First-principles data

## intermetallic Hf<sub>3</sub>Ti<sub>2</sub>Al<sub>3</sub>(10-12) slab (P6<sub>3</sub>/mcm)
r²SCAN results
surface energy: 2.00 J/m²